Simulation summary

Task: estimate the r2SCAN molecular dynamics result for the recoil ejection of ZnCl from the surface of amorphous InGaZnO4 with 2 Cl substituted for each O at 0.9 per nm², from the bare surface (12.04 eV recoil along the outward surface normal applied to ZnCl as a unit, bridging ligands included, 2 Zn-O, 1 Zn-Cl and 1 Cl-Zn surface bonds, Zn 1.37 Å beneath the topmost atom, 1.16 nm² supercell, T = 0 K, single MD trajectory) (remark: a learned potential made the glass).
Answer: force on ZnCl at 10.55 fs (positive back toward the surface) 1.90 eV/Å, force on ZnCl at 22.09 fs (positive back toward the surface) 2.37 eV/Å, force on ZnCl at 34.09 fs (positive back toward the surface) 2.70 eV/Å, force on ZnCl at 47.01 fs (positive back toward the surface) 2.73 eV/Å, force on ZnCl at 61.13 fs (positive back toward the surface) 2.86 eV/Å and force on ZnCl at 75.32 fs (positive back toward the surface) 2.68 eV/Å